Computed values

DFT-r2SCAN predicts that HfPd2Zn3 in No. 191 has a L* (CIELAB colour) of 76, a CIE 1976 a* coordinate of 4, a color parameter b* of 1 and a chroma in the CIE L*a*b* colour space of 4.

DFT-r2SCAN predicts that MoMnRhGe in No. 216 has a L* (CIELAB colour) of 79, a CIE 1976 a* coordinate of 0.00, a color parameter b* of 2 and a chroma in the CIE L*a*b* colour space of 2.

DFT-r2SCAN gives Ba2AgAu4Ge3 in No. 115 a L* (CIELAB colour) of 81, a CIE 1976 a* coordinate of -6, a color parameter b* of 5 and a chroma in the CIE L*a*b* colour space of 8.

DFT-r2SCAN gives AuZr4S8 in No. 216 a L* (CIELAB colour) of 68, a CIE 1976 a* coordinate of -8, a color parameter b* of 6 and a chroma in the CIE L*a*b* colour space of 10.

DFT-r2SCAN predicts that Ca2Ag5Zn5 in Pmmm has a L* (CIELAB colour) of 90, a CIE 1976 a* coordinate of -2, a color parameter b* of 9 and a chroma in the CIE L*a*b* colour space of 9.

DFT-r2SCAN predicts that SrAu10Sn in No. 47 has a L* (CIELAB colour) of 80, a CIE 1976 a* coordinate of 4, a color parameter b* of 6 and a chroma in the CIE L*a*b* colour space of 7.

DFT-r2SCAN gives Ni5GaAl2 in No. 139 a L* (CIELAB colour) of 78, a CIE 1976 a* coordinate of -1, a color parameter b* of 9 and a chroma in the CIE L*a*b* colour space of 9.

DFT-r2SCAN predicts that SrPdPt2Ge2 in P-3m1 has a L* (CIELAB colour) of 81, a CIE 1976 a* coordinate of -3, a color parameter b* of 11 and a chroma in the CIE L*a*b* colour space of 11.

DFT-r2SCAN predicts that CaAg5Ga2 in Immm has a L* (CIELAB colour) of 89, a CIE 1976 a* coordinate of -2, a color parameter b* of 11 and a chroma in the CIE L*a*b* colour space of 11.

DFT-r2SCAN predicts that MgNi8 in I4/mmm has a L* (CIELAB colour) of 85, a CIE 1976 a* coordinate of 0.00, a color parameter b* of 3 and a chroma in the CIE L*a*b* colour space of 3.

DFT-r2SCAN gives Y3Mg3IrZn2 in No. 189 a L* (CIELAB colour) of 80, a CIE 1976 a* coordinate of -3, a color parameter b* of 13 and a chroma in the CIE L*a*b* colour space of 13.

DFT-r2SCAN gives Cu8GaGe2 in No. 71 a L* (CIELAB colour) of 78, a CIE 1976 a* coordinate of 9, a color parameter b* of 8 and a chroma in the CIE L*a*b* colour space of 12.

DFT-r2SCAN gives Sc4Ni2Zn5 in No. 10 a L* (CIELAB colour) of 78, a CIE 1976 a* coordinate of 4, a color parameter b* of 5 and a chroma in the CIE L*a*b* colour space of 7.

DFT-r2SCAN predicts that SrMgZnIn2 in I-4m2 has a L* (CIELAB colour) of 81, a CIE 1976 a* coordinate of -5, a color parameter b* of 6 and a chroma in the CIE L*a*b* colour space of 8.

DFT-r2SCAN predicts that Rb2AgPdF6 in No. 225 has a L* (CIELAB colour) of 56, a CIE 1976 a* coordinate of -23, a color parameter b* of -13 and a chroma in the CIE L*a*b* colour space of 27.

DFT-r2SCAN predicts that Mg2Pt6B in No. 123 has a L* (CIELAB colour) of 87, a CIE 1976 a* coordinate of -2, a color parameter b* of 6 and a chroma in the CIE L*a*b* colour space of 6.